At the r2SCAN+rVV10 level, rutile TiO2 ((101) film at -2% biaxial strain, space group P21/c, the ideal rutile cell's axes) (remark: this method missed its lab check; r2SCAN+rVV10 missed a lab check of how strain shifts anatase's soft mode; undoped rutile TiO2 comes out much too soft) shows a soft-mode frequency along the a axis of 120 cm-1, a b-axis soft-mode frequency of 93 cm-1, a frequency of the soft mode polarized along c of 120 cm-1, a soft-mode share of the a-axis lattice permittivity of 0.72, a b-axis soft-mode contribution normalized to the b-axis ionic dielectric constant of 0.13 and a fraction of the c-axis ionic permittivity due to the soft mode of 0.58.
At the PBEsol level, rock-salt-structured MgO with Mg-site Be substitution (1 in 16 f.u.) ((001) film clamped to the lattice of TiN, space group Cm, pseudocubic axes a ≤ b) (remark: the same calculation in r2SCAN+rVV10 missed its lab check; r2SCAN+rVV10 missed a lab check of how strain shifts anatase's soft mode) shows a soft-mode frequency along the a axis of 372 cm-1, a b-axis soft-mode frequency of 372 cm-1, a frequency of the soft mode polarized along c of 372 cm-1, a soft-mode share of the a-axis lattice permittivity of 0.14, a b-axis soft-mode contribution normalized to the b-axis ionic dielectric constant of 0.14 and a fraction of the c-axis ionic permittivity due to the soft mode of 0.13.
At the PBEsol level, a perovskite cell of 4 SrTiO₃ units with 3 of its strontium atoms replaced by barium (lowest arrangement found, (001) film clamped to the lattice of SrRuO3, space group P4mm, pseudocubic axes a ≤ b) (remark: the same calculation in r2SCAN+rVV10 missed its lab check; for one orientation of the dopants; the cell is polar, so this may be a frozen ferroelectric's response; r2SCAN+rVV10 missed a lab check of how strain shifts anatase's soft mode; omits the quantum motion that keeps real SrTiO3 non-polar) shows a soft-mode frequency along the a axis of 92 cm-1, a b-axis soft-mode frequency of 92 cm-1, a frequency of the soft mode polarized along c of 162 cm-1, a soft-mode share of the a-axis lattice permittivity of 0.45, a b-axis soft-mode contribution normalized to the b-axis ionic dielectric constant of 0.45 and a fraction of the c-axis ionic permittivity due to the soft mode of 0.34.
At the LDA level, Al/Ta co-substituted rutile TiO₂ (1 Al and 1 Ta per 8 f.u., each replacing one Ti) (most stable configuration found, (001)-oriented film, -2% in-plane biaxial strain, Cm symmetry, axes of the ideal rutile cell, a ≤ b) (remark: the same calculation in r2SCAN+rVV10 missed its lab check; the cell is polar, so this may be a frozen ferroelectric's response; r2SCAN+rVV10 missed a lab check of how strain shifts anatase's soft mode; undoped rutile TiO2 comes out much too soft) shows a soft-mode frequency along the a axis of 114 cm-1, a b-axis soft-mode frequency of 114 cm-1, a frequency of the soft mode polarized along c of 131 cm-1, a soft-mode share of the a-axis lattice permittivity of 0.34, a b-axis soft-mode contribution normalized to the b-axis ionic dielectric constant of 0.34 and a fraction of the c-axis ionic permittivity due to the soft mode of 0.11.
According to r2SCAN+rVV10, rutile TiO2 with 2 B for Ti and 1 O vacancy in 12 formula units (lowest arrangement found, stress-free, space group P1, the ideal rutile cell's axes a ≤ b) (remark: this method missed its lab check; the rutile cell is partly reconstructed; the rutile cell can't hold a distortion that may lower it; the cell is polar, so this may be a frozen ferroelectric's response; undoped rutile TiO2 comes out much too soft) has a soft-mode frequency along the a axis of 131 cm-1, a b-axis soft-mode frequency of 90 cm-1, a frequency of the soft mode polarized along c of 120 cm-1, a soft-mode share of the a-axis lattice permittivity of 0.12, a b-axis soft-mode contribution normalized to the b-axis ionic dielectric constant of 0.08 and a fraction of the c-axis ionic permittivity due to the soft mode of 0.11.
At the LDA level, Sc/Ta co-substituted rutile TiO₂ (4 Sc and 4 Ta per 8 f.u., each replacing one Ti) (zero-stress geometry in P4̄21m, lowest-energy atomic arrangement found, directions of the perfect rutile cell, taking a ≤ b) (remark: the same calculation in r2SCAN+rVV10 missed its lab check; undoped rutile TiO2 comes out much too soft) shows a soft-mode frequency along the a axis of 185 cm-1, a b-axis soft-mode frequency of 185 cm-1, a frequency of the soft mode polarized along c of 300 cm-1, a soft-mode share of the a-axis lattice permittivity of 0.24, a b-axis soft-mode contribution normalized to the b-axis ionic dielectric constant of 0.24 and a fraction of the c-axis ionic permittivity due to the soft mode of 0.96.
According to r2SCAN+rVV10, a perovskite SrTiO₃ supercell of 4 formula units with 2 Ti replaced by In and 1 O removed (zero-stress geometry with Cm symmetry, lowest-energy atomic arrangement found, axes chosen so that apc ≤ bpc ≤ cpc) (remark: this method missed its lab check; omits the quantum motion that keeps real SrTiO3 non-polar) has a soft-mode frequency along the a axis of 59 cm-1, a b-axis soft-mode frequency of 74 cm-1, a frequency of the soft mode polarized along c of 182 cm-1, a soft-mode share of the a-axis lattice permittivity of 0.26, a b-axis soft-mode contribution normalized to the b-axis ionic dielectric constant of 0.17 and a fraction of the c-axis ionic permittivity due to the soft mode of 0.16.
According to PBEsol, a coherent periodic TiO₂/SnO₂ multilayer in the anatase structure with (100)-oriented layers (1 and 1 cation planes in turn, stress-free, space group Pmma, the ideal anatase cell's axes) (remark: the same calculation in r2SCAN+rVV10 missed its lab check) has a soft-mode frequency along the a axis of 105 cm-1, a b-axis soft-mode frequency of 36 cm-1, a frequency of the soft mode polarized along c of 394 cm-1, a soft-mode share of the a-axis lattice permittivity of 0.72, a b-axis soft-mode contribution normalized to the b-axis ionic dielectric constant of 0.58 and a fraction of the c-axis ionic permittivity due to the soft mode of 0.86.
At the PBEsol level, rutile TiO₂ with 2 Ti replaced by Sr and 2 oxygen vacancies in a supercell of 8 formula units (most stable ordering identified (P1), optimized at zero stress, undistorted rutile axes labeled so that a ≤ b) (remark: the same calculation in r2SCAN+rVV10 missed its lab check; the rutile cell is probably only metastable; the rutile cell is partly reconstructed; functionals give different forms of the rutile cell; undoped rutile TiO2 comes out much too soft) shows a soft-mode frequency along the a axis of 73 cm-1, a b-axis soft-mode frequency of 270 cm-1, a frequency of the soft mode polarized along c of 162 cm-1, a soft-mode share of the a-axis lattice permittivity of 0.13, a b-axis soft-mode contribution normalized to the b-axis ionic dielectric constant of 0.13 and a fraction of the c-axis ionic permittivity due to the soft mode of 0.13.
According to r2SCAN+rVV10, RP-phase Sr₅Ti₄O₁₃ ((001) film at -1% biaxial strain, space group Ccce, the ideal Ruddlesden-Popper cell's axes a ≤ b) (remark: this method missed its lab check; r2SCAN+rVV10 missed a lab check of how strain shifts anatase's soft mode) has a soft-mode frequency along the a axis of 106 cm-1, a b-axis soft-mode frequency of 106 cm-1, a frequency of the soft mode polarized along c of 183 cm-1, a soft-mode share of the a-axis lattice permittivity of 0.11, a b-axis soft-mode contribution normalized to the b-axis ionic dielectric constant of 0.11 and a fraction of the c-axis ionic permittivity due to the soft mode of 0.32.
At the r2SCAN+rVV10 level, rock-salt-structured MgO with Mg-site Be substitution (2 in 16 f.u.) (one fully relaxed SQS supercell, Cm symmetry, apc ≤ bpc ≤ cpc) (remark: this method missed its lab check) shows a soft-mode frequency along the a axis of 460 cm-1, a b-axis soft-mode frequency of 460 cm-1, a frequency of the soft mode polarized along c of 409 cm-1, a soft-mode share of the a-axis lattice permittivity of 0.13, a b-axis soft-mode contribution normalized to the b-axis ionic dielectric constant of 0.13 and a fraction of the c-axis ionic permittivity due to the soft mode of 0.38.
According to PBEsol, a superlattice of alternating (111) layers of perovskite SrTiO₃ and SrZrO₃ (1/3 cation-plane sequence, zero-stress P21/c structure, pseudocubic axis convention a ≤ b ≤ c) (remark: the same calculation in r2SCAN+rVV10 missed its lab check; omits the quantum motion that keeps real SrTiO3 non-polar) has a soft-mode frequency along the a axis of 113 cm-1, a b-axis soft-mode frequency of 97 cm-1, a frequency of the soft mode polarized along c of 97 cm-1, a soft-mode share of the a-axis lattice permittivity of 0.32, a b-axis soft-mode contribution normalized to the b-axis ionic dielectric constant of 0.10 and a fraction of the c-axis ionic permittivity due to the soft mode of 0.10.
At the LDA level, a rutile TiO₂ supercell (8 formula units) containing 1 interstitial H plus 1 Al substituting for Ti (lowest-energy config. found, fully strained (101) epi film on RuO₂, SG P1, ideal rutile a, b, c axes) (remark: the same calculation in r2SCAN+rVV10 missed its lab check; for one orientation of the dopants; r2SCAN+rVV10 missed a lab check of how strain shifts anatase's soft mode; undoped rutile TiO2 comes out much too soft) shows a soft-mode frequency along the a axis of 62 cm-1, a b-axis soft-mode frequency of 62 cm-1, a frequency of the soft mode polarized along c of 121 cm-1, a soft-mode share of the a-axis lattice permittivity of 0.23, a b-axis soft-mode contribution normalized to the b-axis ionic dielectric constant of 0.16 and a fraction of the c-axis ionic permittivity due to the soft mode of 0.44.
At the r2SCAN+rVV10 level, a perovskite cell of 8 BaTiO₃ units with 5 of its titanium atoms replaced by zirconium (one quasi-random cell, stress-free, space group Amm2, pseudocubic axes a ≤ b ≤ c) (remark: this method missed its lab check; functionals give different space groups; the cell is polar, so this may be a frozen ferroelectric's response) shows a soft-mode frequency along the a axis of 113 cm-1, a b-axis soft-mode frequency of 85 cm-1, a frequency of the soft mode polarized along c of 85 cm-1, a soft-mode share of the a-axis lattice permittivity of 0.65, a b-axis soft-mode contribution normalized to the b-axis ionic dielectric constant of 0.12 and a fraction of the c-axis ionic permittivity due to the soft mode of 0.12.
According to LDA, Mg/Ta co-substituted rutile TiO₂ (1 Mg and 2 Ta per 8 f.u., each replacing one Ti) (minimum-energy arrangement among those tried, cell and ions relaxed to zero stress, Imm2, a ≤ b along the undistorted rutile axes) (remark: the same calculation in r2SCAN+rVV10 missed its lab check; functionals disagree on how polar it is; the cell is polar, so this may be a frozen ferroelectric's response; undoped rutile TiO2 comes out much too soft) has a soft-mode frequency along the a axis of 41 cm-1, a b-axis soft-mode frequency of 41 cm-1, a frequency of the soft mode polarized along c of 95 cm-1, a soft-mode share of the a-axis lattice permittivity of 0.76, a b-axis soft-mode contribution normalized to the b-axis ionic dielectric constant of 0.76 and a fraction of the c-axis ionic permittivity due to the soft mode of 0.54.
At the r2SCAN+rVV10 level, rutile TiO2 with 2 Al for Ti and 1 O vacancy in 8 formula units (lowest arrangement found, (101) film strained 50% of the way to the lattice of SnO2, space group P1, the ideal rutile cell's axes) (remark: this method missed its lab check; the cell is polar, so this may be a frozen ferroelectric's response; r2SCAN+rVV10 missed a lab check of how strain shifts anatase's soft mode; undoped rutile TiO2 comes out much too soft) shows a soft-mode frequency along the a axis of 242 cm-1, a b-axis soft-mode frequency of 263 cm-1, a frequency of the soft mode polarized along c of 126 cm-1, a soft-mode share of the a-axis lattice permittivity of 0.18, a b-axis soft-mode contribution normalized to the b-axis ionic dielectric constant of 0.15 and a fraction of the c-axis ionic permittivity due to the soft mode of 0.65.